Formula & Space group & System & Theory & Remark & Result \\
\hline
Sn2ZrMo2S10 & P-3m1 & - & rVV10 & - & volume 21.4 Å³ per atom \\
IrCo2PtSi4 & Pm & - & DFT-LDA & - & density of states within about 0.2 eV of the Fermi level 0.290 states/eV per atom \\
CoAgAl2 & P4/mmm & ↑↓↑↓ spin stacking of (001) planes & DFT-LDA & - & volume 13.2 Å³ per atom \\
BiPb2NbO6 & Pmm2 & - & SevenNet-l3i5 (machine-learned potential) & - & volume 17.8 Å³ per atom \\
Mn3IrN & P-4m2 & -2.4% [100] uniaxial strain & GGA-PBE & - & density of states within about 0.4 eV of the Fermi level 0.655 states/eV per atom; largest spin moment on one atom 2.700 μB; energy relative to the unstrained cell 6.975 meV/atom; uniaxial stress, positive in tension -7.991 GPa \\
La2Lu2N3F3 & Pm & - & SevenNet-l3i5+D3(BJ) (machine-learned potential) & without LO-TO splitting & top optical phonon 619 cm⁻¹ \\
B20 RuGe & P213 & - & LAK & - & energy of formation -0.28 eV per atom \\
PbAl2HfO6 & P4/mmm & - & r²SCAN & - & theoretical band gap 2.57 eV \\